{"formula": "amorphous As44Te37S19", "xc": "r2SCAN with HSE06's shift", "remark": "a learned potential made the glass", "refractive index (1550 nm)": 3.710}
{"formula": "amorphous Si9Se91", "xc": "r2SCAN with HSE06's shift", "remark": "a learned potential made the glass", "refractive index (1550 nm)": 2.553}
{"formula": "Ge10Sb5Te19Se66 glass (at.%)", "xc": "r2SCAN with HSE06's shift", "remark": "a learned potential made the glass", "refractive index (1550 nm)": 3.193}
{"formula": "Ge37Sb14Te49 glass (at.%)", "xc": "r2SCAN with HSE06's shift", "remark": "a learned potential made the glass", "refractive index (1550 nm)": 4.988}